Computed values

Crystal, Space group, Case, Theory, Remark, Result
AlH(CH3)2* ⟶ AlH(CH3)* + CH3* on Al/Sc-terminated Al3Sc(111) with a prior CH3 areal density of 8.6 per nm², -, surface cell area 1.16 nm², r²SCAN+rVV10//rev-vdW-DF2, the same calculation in rev-vdW-DF2 missed its lab check on clean surfaces' barriers; it binds differently on the clean surface, "coverage-induced shift of the transition-state energy from its clean-surface value, both relative to the gas phase 2.01 eV"
SiO2 on Si0.75Ge0.25(110) strained to Si, -, "Si dangling bond (backed by three Si, a centre of the Pb family) with P in place of the Si near the interface, 1.0 Å into the Si0.75Ge0.25 from interface 1", HISS, one site in one model; shallow levels aren't counted, charge state with the lowest formation energy at every Fermi level in the Si0.75Ge0.25 gap 0.00 e
H2 adsorbed on Al/Cu-terminated η2-CuAl(001) (axes b < c < a), -, -, optB88-vdW//rev-vdW-DF2, the same calculation in rev-vdW-DF2 missed its lab check on binding energies, harmonic free energy of adsorption at 10 Pa and 200 °C 0.67 eV; harmonic free energy of adsorption at 10 Pa and 300 °C 0.81 eV; harmonic free energy of adsorption at 10 Pa and 400 °C 0.95 eV
hydroxylated (001) surface of anatase TiO2 with 4.7 terminal OH groups per nm², -, "N atom (in C8H26N4Zr; bonded to H, 2 C and Zr; donating an H bond to O; one of 2 alike) of reacted Zr(NMe2)4 (turned into C8H26N4Zr (with H2 from the slab, on O)), areal coverage of 0.78 per square nanometer", HSE06 ΔSCF on r²SCAN+rVV10 geometries, "its lab check passed, but had no case like this; the real surface's full reconstruction is left out; other products may be lower", "N 1s binding energy (referenced to the vacuum level of the adsorbate-free surface, calibrated to one measured line) 405.09 eV"
amorphous In-Ga-O with In:Ga = 3:1, -, "In atom (bonded to 6 O at 2.08 to 2.60 Å), non-defective cell, melt-quench realization 5", LAK on r²SCAN geometries, "such values missed their lab check, which had only other elements; a learned potential made the glass", ¹¹⁵In quadrupolar coupling constant C_Q -216 MHz
gaseous ZnMe(dmp), -, name: (3-dimethylaminopropyl)(methyl)zinc, binary-encounter-Bethe (BEB) theory on Hartree-Fock orbitals with an ωB97M-V threshold, this method missed its lab check, total electron ionization (EI) cross-section maximum 21.0 Å²
single Al atom adsorbed on Nb(100), -, -, transition-state theory on r²SCAN+rVV10, this method missed its lab check on barriers, "rate constant k_hop(25 °C) per path, easiest direction 2.1e-08 s⁻¹; rate constant k_hop(100 °C) per path, easiest direction 0.00028 s⁻¹; rate constant k_hop(250 °C) per path, easiest direction 14 s⁻¹; rate constant k_hop(400 °C) per path, easiest direction 5700 s⁻¹"
4H-SiC, "P6_3mc, no. 186", "vanadium-on-silicon substitution neighboring a scandium-on-silicon substitution, 4H polytype, charge +1, spin 1/2, on the quasi-cubic site of Si and the quasi-cubic site of Si, about C1 symmetry, nucleus: C with 3 Si at 1.86 to 1.88 Å and 1 Sc at 2.17 Å, with the most spin", r²SCAN on HSE06 geometries, in a test radical the isotropic part was over 25% off the all-electron value, A_iso(¹³C) 88.6 MHz; axial component b of the carbon-13 hyperfine tensor (A∥ = a + 2b) 50.0 MHz
bare (001) surface of monoclinic HfO2, -, "surface Hf atom (bonded to 6 O; 0.9 Å below the adsorbate-free surface's top heavy atom) beside reacted SiF4 (split into F3Si (on Hf and O) and F (on Hf)), areal coverage of 0.95 per square nanometer", r²SCAN+rVV10, "the surface is metastable, as it has a lower form; other products may be lower", shortest Hf–O bond length 2.02 Å; distance from Hf to its farthest bonded O neighbor 2.35 Å
Ru, Fm-3m, "in uniaxial strain normal to (111), lateral lattice held", DFT (PBEsol), -, true tensile stress σ at ε = 1.2% 7.93 GPa; true tensile stress σ at ε = 3% 18.5 GPa
amorphous Ga-Zn-O with Ga:Zn = 1:5, -, "O atom (of a hydroxyl; neighbours Zn at 2.05 Å (which has 4 O), Zn at 2.13 Å (4 O), Zn at 2.47 Å (5 O); H at 0.965 Å; 0.97 Å from the defect) at interstitial H (charge -1; as a hydroxyl; nearest metals Zn at 2.4 Å, Zn at 2.6 Å, Zn at 2.7 Å, Zn at 2.7 Å and Zn at 2.7 Å)", DFT (r2SCAN), "such values missed their lab check; a learned potential made the glass; metals trap two of the electrons, and in HSE06 such forms are almost never as stable as charge +1; includes a lasting rearrangement of the glass", ¹⁷O QCC (C_Q) -6.94 MHz; η (EFG) 0.45
BN, "F-43m, no. 216", "In_i, in the energetically most favorable arrangement on its migration route", hybrid DFT (HSE06), not checked against measurements, "charge-state +1 relaxation volume, Fermi level pinned to the valence band edge 26.3 Å³; relaxation volume (charge state +1, electron reservoir at the CBM) 26.9 Å³"